First-principles data

crystal, space group, theory, result
CuZn3, Cmcm, r²SCAN, principal EFG component V_zz at the Cu site 0.91 ×10²¹ V/m²; EFG asymmetry parameter η at the Cu site 0.76; Cu NQCC (absolute value) 4.83 MHz; highest pure quadrupole resonance frequency of copper 2.64 MHz
tetragonal Sc2TaPt9, "P4/mmm, no. 123", r²SCAN, principal EFG component V_zz at the Sc site 0.29 ×10²¹ V/m²; EFG asymmetry parameter η at the Sc site 0.00; Sc NQCC (absolute value) 1.57 MHz; highest pure quadrupole resonance frequency of scandium 0.336 MHz; principal EFG component V_zz at the Ta site -3.20 ×10²¹ V/m²; EFG asymmetry parameter η at the Ta site 0.00